Task: estimate the r2SCAN+D3(BJ) result for the V_Sn⁰ defect in Sn₂Se₃ (R3̄m) (supercell of 35 atoms).
Answer: density of states within about 0.4 eV of the Fermi level 0.288 states/eV per atom

Q: What does MGGAC give for the V_Mg⁰ defect (site 5 of 5) in Mg₁₄InBi (P4/mmm) (supercell of 32 atoms)?
A: The density of states within about 0.4 eV of the Fermi level is 0.368 states/eV per atom.

Q: What does DFT-PBEsol give for a neutral K vacancy (6-fold site) in K3Cu2O4 (Cmcm) (36-atom cell)?
A: The density of states within about 0.4 eV of the Fermi level is 0.339 states/eV per atom, the spin polarisation near the Fermi level is 36.60 %, the net spin moment of the cell is 2.973 μB and the largest spin moment on one atom is 0.325 μB.

Task: estimate the DFT-PBEsol result for VCu5Al2 (Pmmm).
Answer: density of states within about 0.4 eV of the Fermi level 0.420 states/eV per atom and largest spin moment on one atom 1.062 μB

Task: estimate the DFT-PBEsol result for the Bi_Te defect (site 2 of 4) in a sheet of TaMoTe₄ (1 out of 24).
Answer: density of states within about 0.4 eV of the Fermi level 0.369 states/eV per atom

Task: estimate the WC result for CoMg₂In₂ (P4/mmm).
Answer: density of states within about 0.4 eV of the Fermi level 0.493 states/eV per atom

Task: estimate the mBEEF result for In substituting for Sn in VSnS2Se2 (P-3m1) (1 in 4).
Answer: density of states within about 0.4 eV of the Fermi level 0.451 states/eV per atom, spin polarisation near the Fermi level 53.09 %, net spin moment of the cell 3.393 μB and largest spin moment on one atom 1.555 μB

Q: What does BLYP give for Nb₈Mo₆IrRu (Fmmm)?
A: The density of states within about 0.4 eV of the Fermi level is 0.636 states/eV per atom.

Q: What does DFT-r2SCAN give for a neutral W vacancy in TiWMoAl (F-43m) (32-atom cell)?
A: The density of states within about 0.4 eV of the Fermi level is 0.737 states/eV per atom.

Q: What does DFT-HSE06 give for the Cu_Zn defect in MnZnGa₂ (P4/mmm) (1 out of 8)?
A: The density of states within about 0.4 eV of the Fermi level is 0.227 states/eV per atom, the net spin moment of the cell is 0.000 μB and the largest spin moment on one atom is 4.123 μB.

Q: What does WC give for the v_N⁰ defect (next to 3 Hf, 1 N and 3 V) in HfNb₂VN₄ (P3m1) (supercell of 32 atoms)?
A: The density of states within about 0.4 eV of the Fermi level is 0.395 states/eV per atom.

Task: estimate the DFT-PBEsol result for a neutral C vacancy (site 1 of 4) in Hf3Ta4C7 (C2/m) (42-atom cell).
Answer: density of states within about 0.4 eV of the Fermi level 0.239 states/eV per atom

Q: What does DFT-HSE06 give for the Hf_Ta⁰ defect (site 3 of 3) in HfTa₃Nb₂N₆ (P3m1) (supercell of 48 atoms)?
A: The density of states within about 0.4 eV of the Fermi level is 0.150 states/eV per atom.

Q: What does DFT-r2SCAN give for the Al_Ga defect (5-fold site) in LaZnGa₃ (I4mm) (1 out of 15)?
A: The density of states within about 0.4 eV of the Fermi level is 0.248 states/eV per atom.

Task: estimate the MS-B86bl result for BaZn2Bi2 (I4/mmm).
Answer: density of states within about 0.4 eV of the Fermi level 0.283 states/eV per atom

Task: estimate the DFT-r2SCAN result for the P_Te defect (site 3 of 3) in Y₈Sb₃Te₄ (C2/m) (1 out of 8).
Answer: density of states within about 0.4 eV of the Fermi level 0.433 states/eV per atom